Calculated properties

We ran r2SCAN meta-GGA on tetragonal Zr2Cu and found that its r.m.s. band velocity at the Fermi level is 0.46 ×10⁶ m/s, its Allen–Dynes logarithmically averaged phonon energy is 9.7 meV, its ħω̄_2 is 14 meV, its λ⟨(ħω)²⟩ is 93 meV², its phonon energy ħω where cumulative λ(ω) reaches λ/2 is 9.0 meV and its high-energy cut-off of the phonon spectrum is 28 meV.

We ran r2SCAN meta-GGA on SrCaTiO4 in I4mm, tetragonal and found that its electron–LO-phonon coupling constant αe is 3.03, its Eb (electron polaron) is 208 meV, its hole polaron coupling constant (Froehlich alpha) is 4.21, its hole polaron binding energy is 304 meV and its average ħω_LO is 67 meV.

We ran r2SCAN meta-GGA on TiNi2Cu in Pmmn, orthorhombic and found that its average on-site IFC (Ti) is 153 N/m, its average on-site IFC (Ni) is 133 N/m and its average on-site IFC (Cu) is 144 N/m.

We ran r²SCAN+rVV10 on RbAcSnS4 in P21/m (remark: has imaginary modes; without LO-TO splitting) and found that its maximum zone-center phonon frequency (no LO-TO splitting) is 384 cm^-1.